First-principles data

Calculations on NbZrPb2O6 (space group P4/mmm, tetragonal) (at 10 GPa) with DFT-PBEsol yield a relative volume change of -4.847 %. Calculations on ordered Zr0.5Ti0.5PdSn (space group P-4m2, tetragonal) (at 2 GPa) with DFT-PBEsol yield a relative volume change of -1.425 %. With DFT-r2SCAN, we obtain for Ta3Si5 (space group P4/mmm) (at 10 GPa) a relative volume change of -5.245 %. Calculations on AlInMgO4 (space group R3m, rhombohedral) (at 1.5 GPa) with DFT-PBEsol yield a relative volume change of -0.874 %.